Calculated properties

Compound & Symmetry & Method & Lowest optical phonon at the zone centre (negative if imaginary) [cm⁻¹] \\
\hline
Au1 Ba1 Sn1 & P$\bar{6}$m2 & HSE & 76.31 \\
Ba2 O4 Pd1 & Cmmm & LDA & 67.28 \\